Simulation summary

- Cl6SbTl in C2/m: DFT-PBEsol (remark: doubtful) conduction-band effective mass 1.34 mₑ
- BrCs4IO in I4mm: SCAN+rVV10 conduction-band effective mass 0.39 mₑ
- K2Rb2SSe in Pmn2_1: r²SCAN+D3(BJ)-ATM conduction-band effective mass 0.30 mₑ
- GaLiMn2O4 in I-42m: HISS (remark: not the ground state) conduction-band effective mass 0.37 mₑ
- Bi2KNbO6 in C2/m: DFT-PBEsol (remark: doubtful) conduction-band effective mass 1.43 mₑ
- KNaHOCl in Pm: DFT-r2SCAN conduction-band effective mass 0.46 mₑ
- BeHg3S4 in I-42m: HLE16 conduction-band effective mass 0.19 mₑ
- InLuO8P2 in I-4m2: HLE16 conduction-band effective mass 0.63 mₑ
- Zn2Ga3ScO8 in R-3m: DFT-PBEsol conduction-band effective mass 0.26 mₑ
- Be2Zn2Se3Te in R3m: mTASK conduction-band effective mass 0.24 mₑ
- Ga3In3S3SeTe2 in P31m: DFT (LDA) (remark: doubtful: the gap is so narrow that the bands may be inverted) conduction-band effective mass 0.32 mₑ
- Ag2InO4Sc in P-3m1: DFT-PBEsol conduction-band effective mass 0.38 mₑ